Simulation summary

Q: What does r2SCAN+rVV10 give for C2H5SH* on clean GaN(10-10) (coverage 1.01 per nm², intact) (remark: at best metastable, as a reacted form is lower in r2SCAN+rVV10)?
A: The shortest bond from adsorbate S to surface Ga is 2.46 Å and the largest change in S-C bond length on adsorption is 0.014 Å.

Task: estimate the r2SCAN+rVV10 result for EtSH adsorbed on bare amorphous InGaZnO4 (coverage 0.86 per nm², intact) (remark: one small patch, and a learned potential made the glass; at best metastable, as a reacted form is lower in r2SCAN+rVV10).
Answer: shortest bond from adsorbate S to surface Ga 2.56 Å, largest change in S-C bond length on adsorption 0.014 Å and largest change in S-H bond length on adsorption 0.011 Å

Q: What does r2SCAN+rVV10 give for hydroxylated β-Ga2O3(010) (5.8 terminal + 5.8 bridging OH per nm²) with adsorbed H2S (coverage 0.73 per nm², intact)?
A: The shortest bond from adsorbate S to surface Ga is 2.69 Å, the smallest H-acceptor separation among adsorbate-donated S-H···O hydrogen bonds is 1.87 Å and the largest change in S-H bond length on adsorption is 0.030 Å.